Computed values

With r2SCAN meta-GGA, we obtain for the Fe_Ga defect near the Al2O3-on-GaN(0001) interface (depth 3.4 Å in the GaN, Ga-polar (0001) face against Al2O3, interface 1) (remark: one site in one model; one charge is only metastable) an ε(0/-1) − E_VBM, GaN of 2.43 eV.

Calculations on a near-interface V_Ga for SiO2 on polar-face GaN (0.6 Å into the GaN from interface 1 (Ga-face (0001) GaN against SiO2), site bonded to 3 N + 1 O) with r2SCAN meta-GGA (remark: one site in one model; a metastable level in HSE06; a nearby site is lower; a lower state of another sort isn't counted; includes a wider rearrangement of the stack; the carrier is trapped on other atoms nearby; the same calculation in HSE06 missed its lab check) yield an ε(0/-1) − E_VBM, GaN of 1.02 eV.